When tetragonal ordered Zr₀.₅Hf₀.₅O₂ (I4₁/a, No. 88) is calculated with DFT-PBEsol, the electron band mass is 0.80 mₑ.